Relaxed structures from a DFT study of N on O's site in amorphous Ga-Zn oxide (Ga:Zn = 1:1)

They can include metastable forms and reference structures, such as a clean host or a free molecule. Learned potentials proposed many of the starting structures, and made any amorphous part.

A periodic cell (Ga36NO89Zn36, charge -1), relaxed in r2SCAN:
162
Lattice="12.6413 0 0 0 12.6413 0 0 0 12.6413" pbc="T T T"
O 11.317 1.452 0.092
Zn 2.741 6.362 0.055
O 7.927 11.946 0.114
Ga 10.464 2.99 0.399
N 5.627 9.747 0.416
O 3.894 2.653 0.547
Zn 8.87 7.793 0.502
O 11.49 4.522 0.676
Ga 4.273 10.943 0.821
O 8.925 5.635 0.983
O 6.387 4.434 1.121
Ga 11.552 9.337 1.075
Zn 12.219 0.3 1.278
O 2.386 7.673 1.347
O 11.063 11.203 1.31
Zn 7.223 0.64 1.355
Zn 2.635 1.265 1.372
Zn 7.178 10.636 1.408
O 10.908 7.624 1.506
O 1.343 12.414 1.504
Zn 6.213 8.209 1.575
O 9.15 2.865 1.692
Ga 5.324 3.024 1.66
Ga 10.897 5.863 1.942
O 8.072 8.928 1.9
O 5.572 11.92 2.02
Ga 8.031 4.386 2.067
O 0.394 9.453 2.369
O 1.468 2.617 2.497
Ga 1.577 10.927 2.505
O 6.66 2.05 2.562
O 3.393 10.493 2.587
O 0.033 5.788 2.721
O 8.397 12.073 2.727
Zn 3.556 8.407 2.789
Ga 10.191 11.744 2.906
Zn 0.878 7.539 2.977
O 11.288 0.62 3.119
O 3.561 0.974 3.139
Ga 0.655 4.133 3.139
Zn 10.117 2.174 3.175
O 5.333 7.781 3.197
O 4.457 3.562 3.316
O 9.884 5.021 3.279
Ga 4.584 12.17 3.545
Zn 8.964 8.986 3.58
O 7.22 4.847 3.671
Ga 2.852 2.592 3.824
O 10.447 10.245 3.868
O 11.826 3.21 4.048
O 2.471 7.49 4.211
Ga 7.035 1.736 4.294
O 0.982 11.394 4.26
O 2.063 4.327 4.379
Zn 12.239 10.002 4.382
Zn 7.584 11.431 4.38
Zn 12.559 1.372 4.543
Ga 5.655 4.332 4.52
O 7.299 9.604 4.548
O 8.866 1.749 4.581
Zn 8.456 5.972 4.604
O 9.616 7.506 4.551
O 6.151 0.124 4.746
Ga 10.76 4.511 4.812
Ga 6.142 8.243 4.794
Ga 2.949 5.851 4.915
O 12.633 8.278 5.086
O 1.882 1.536 5.222
O 3.83 11.659 5.274
Ga 2.062 12.275 5.441
O 6.361 2.916 5.521
O 4.685 5.561 5.46
O 11.657 5.839 5.66
O 7.16 6.93 5.747
Ga 10.974 7.655 5.723
O 8.946 11.738 5.738
Ga 9.641 0.781 5.959
O 9.327 4.362 6.049
O 11.456 0.881 6.085
Zn 1.607 8.168 6.197
O 4.985 8.394 6.207
Zn 5.255 0.021 6.43
O 2.141 6.172 6.59
Zn 4.152 10.011 6.567
O 10.805 9.42 6.745
Zn 7.802 3.127 6.869
Ga 9.253 10.45 6.983
Zn 0.295 5.82 7.085
Zn 5.435 6.649 7.058
O 2.341 9.712 7.072
Zn 2.507 1.88 7.234
Ga 8.164 7.476 7.246
O 1.448 12.421 7.177
O 9.925 6.954 7.321
O 8.774 1.525 7.387
O 3.524 3.528 7.403
Ga 10.191 5.141 7.537
O 7.943 9.257 7.551
O 4.318 0.971 7.801
Zn 12.336 1.018 7.754
O 5.322 11.074 7.836
O 11.844 4.428 7.945
Ga 2.995 5.145 7.932
O 0.276 7.589 8.04
O 6.6 3.553 8.345
Ga 11.763 9.005 8.284
Ga 1.695 10.945 8.269
O 7.058 6.541 8.38
O 1.044 2.148 8.451
O 9.367 11.485 8.493
Zn 4.873 2.797 8.634
O 4.255 6.268 8.59
Zn 6.435 9.673 8.729
Ga 9.263 0.621 8.934
O 9.219 4.494 8.951
O 0.138 10.389 8.977
Ga 0.472 3.699 9.123
Ga 4.472 12.224 9.057
O 10.953 1.424 9.247
Ga 7.402 4.946 9.17
O 1.641 5.115 9.192
O 2.861 11.523 9.629
O 10.672 8.841 9.721
Zn 10.415 3.247 9.837
Zn 1.006 6.959 9.762
O 5.327 8.531 10.009
Zn 9.375 10.252 10.063
Ga 4.133 7.148 10.2
O 8.149 1.043 10.279
O 7.427 10.153 10.438
O 5.413 0.043 10.508
O 4.166 2.642 10.458
O 12.189 3.593 10.698
O 2.46 7.654 10.827
Zn 12.247 10.676 10.859
O 10.559 11.666 10.915
Zn 11.636 0.722 10.962
O 7.253 4.706 11.005
Zn 7.191 12.117 10.982
O 12.324 6.563 11.144
O 0.626 12.335 11.235
Zn 7.603 2.587 11.296
O 9.504 6.836 11.282
Ga 11.009 7.915 11.299
Ga 6.308 9.001 11.513
Ga 2.332 11.854 11.464
O 9.441 3.465 11.574
Zn 3.329 3.895 11.616
O 4.307 5.821 11.582
Ga 4.765 1.406 11.724
Ga 8.896 5.263 11.787
Ga 0.018 4.921 11.909
O 12.548 9.15 12.081
O 1.776 4.753 12.343
Zn 6.067 5.673 12.335
O 6.897 7.427 12.437
Zn 1.791 8.757 12.395
O 10.008 9.256 12.369
O 3.621 0.106 12.517
O 6.374 1.818 12.549
O 2.728 10.387 12.473
Zn 9.676 11.264 12.558

A periodic cell (Ga36NO89Zn36, charge -1), relaxed in HSE06:
162
Lattice="12.6413 0 0 0 12.6413 0 0 0 12.6413" pbc="T T T"
Zn 2.737 6.361 0.011
O 11.329 1.465 0.102
O 7.932 11.941 0.124
Ga 10.462 2.994 0.397
N 5.632 9.743 0.427
Zn 8.881 7.791 0.499
O 3.907 2.652 0.556
O 11.488 4.523 0.663
Ga 4.275 10.931 0.829
O 8.927 5.632 0.977
O 6.392 4.429 1.116
Ga 11.559 9.338 1.067
Zn 12.213 0.307 1.304
O 2.395 7.667 1.32
O 11.065 11.198 1.325
Zn 7.196 0.625 1.359
Zn 2.638 1.256 1.373
Zn 7.186 10.628 1.412
O 10.937 7.613 1.48
O 1.339 12.405 1.5
Zn 6.236 8.206 1.578
O 9.162 2.883 1.699
Ga 5.328 3.03 1.667
Ga 10.904 5.86 1.932
O 8.089 8.92 1.899
O 5.561 11.916 2.028
Ga 8.033 4.394 2.061
O 0.4 9.445 2.364
O 1.472 2.622 2.492
Ga 1.578 10.926 2.506
O 6.654 2.046 2.564
O 3.384 10.479 2.572
O 0.035 5.772 2.712
O 8.4 12.06 2.735
Zn 3.563 8.405 2.788
Zn 0.926 7.509 2.874
Ga 10.191 11.739 2.915
O 11.276 0.62 3.128
O 3.557 0.976 3.143
Ga 0.656 4.126 3.143
Zn 10.103 2.17 3.187
O 5.338 7.779 3.191
O 4.462 3.557 3.319
O 9.893 5.037 3.275
Zn 8.964 8.994 3.594
Ga 4.593 12.19 3.552
O 7.218 4.856 3.659
Ga 2.848 2.593 3.816
O 10.452 10.251 3.88
O 11.824 3.219 4.051
O 2.458 7.474 4.176
Ga 7.029 1.742 4.294
O 0.994 11.386 4.255
O 2.068 4.325 4.368
Zn 12.252 9.978 4.362
Zn 7.589 11.439 4.397
Ga 5.656 4.341 4.511
O 7.28 9.612 4.523
Zn 12.544 1.385 4.564
O 8.855 1.731 4.588
Zn 8.457 5.968 4.613
O 9.611 7.51 4.562
O 6.147 0.134 4.75
Ga 10.767 4.531 4.803
Ga 6.141 8.245 4.786
Ga 2.938 5.856 4.904
O 1.881 1.534 5.216
O 12.617 8.299 5.154
O 3.829 11.662 5.266
O 4.673 5.558 5.447
Ga 2.062 12.276 5.432
O 6.372 2.933 5.51
O 11.643 5.846 5.678
O 7.156 6.94 5.741
Ga 10.96 7.664 5.739
O 8.94 11.734 5.764
Ga 9.632 0.775 5.969
O 9.33 4.366 6.032
O 11.442 0.884 6.095
Zn 1.593 8.17 6.221
O 4.979 8.396 6.185
Zn 5.247 0.005 6.436
O 2.133 6.173 6.576
Zn 4.151 10.007 6.577
O 10.774 9.414 6.78
Zn 7.798 3.118 6.877
Zn 5.425 6.656 7.042
Ga 9.241 10.449 7.008
Zn 0.284 5.835 7.1
O 2.35 9.708 7.09
Zn 2.505 1.887 7.23
Ga 8.151 7.477 7.245
O 1.449 12.414 7.166
O 9.905 6.949 7.322
O 8.774 1.519 7.396
O 3.517 3.536 7.419
Ga 10.185 5.141 7.52
O 7.925 9.255 7.551
O 4.316 0.971 7.801
Zn 12.327 1.01 7.763
O 5.315 11.077 7.843
O 11.83 4.429 7.946
Ga 2.988 5.157 7.918
O 0.274 7.593 8.062
Ga 11.763 9.007 8.291
Ga 1.696 10.95 8.266
O 1.032 2.157 8.432
O 6.6 3.553 8.353
O 7.049 6.53 8.366
O 9.347 11.483 8.512
Zn 4.868 2.8 8.639
O 4.236 6.287 8.577
Zn 6.438 9.685 8.749
Ga 9.26 0.618 8.944
O 9.214 4.489 8.931
O 0.138 10.395 8.964
Ga 0.466 3.702 9.109
Ga 4.468 12.232 9.057
Ga 7.406 4.946 9.164
O 1.625 5.121 9.162
O 10.945 1.418 9.258
O 2.859 11.534 9.621
O 10.69 8.844 9.739
Zn 10.418 3.255 9.828
Zn 1.009 6.952 9.775
O 5.332 8.526 10.023
Zn 9.381 10.244 10.079
Ga 4.143 7.144 10.194
O 8.141 1.042 10.276
O 5.405 0.034 10.511
O 4.168 2.632 10.466
O 7.427 10.15 10.454
O 12.192 3.602 10.684
O 2.474 7.64 10.834
Zn 12.245 10.678 10.848
O 10.558 11.668 10.926
Zn 11.641 0.719 10.977
O 7.27 4.713 10.997
Zn 7.187 12.121 10.994
O 12.336 6.566 11.164
O 0.636 12.332 11.217
Zn 7.608 2.585 11.298
O 9.523 6.831 11.287
Ga 11.02 7.914 11.312
Ga 6.309 9 11.524
Ga 2.339 11.861 11.458
O 9.446 3.468 11.572
Zn 3.342 3.883 11.635
O 4.322 5.816 11.568
Ga 4.768 1.4 11.726
Ga 8.904 5.263 11.785
Ga 0.018 4.913 11.905
O 12.557 9.159 12.08
O 1.774 4.747 12.328
Zn 6.079 5.67 12.325
O 6.902 7.428 12.435
Zn 1.802 8.774 12.383
O 10.021 9.257 12.372
O 2.752 10.393 12.45
O 3.616 0.114 12.514
O 6.376 1.808 12.543
Zn 9.686 11.268 12.571
